Simulation summary

Compound & Case & Theory & Result \\
\hline
theta-Al$_{2}$O$_{3}$ & $\mathrm{Vac_{Al}}$-$\mathrm{H_{i}}$ pair, charge 0, spin 1, on the Al site with 4 O at a mean 1.77 Å, about C1 symmetry & HSE06 & total spin-up minus spin-down population of the Al atoms -0.03 electrons; total spin-up minus spin-down population of the H atoms 0.00 electrons; total spin-up minus spin-down population of the O atoms 2.03 electrons \\
w-AlN & point defect $\mathrm{Ru_{Al}}$, charge 0, spin 1/2, about C1 symmetry & PBEsol on HSE06 geometries & total spin-up minus spin-down population of the Al atoms 0.10 electrons; total spin-up minus spin-down population of the N atoms 0.29 electrons; total spin-up minus spin-down population of the Ru atoms 0.62 electrons \\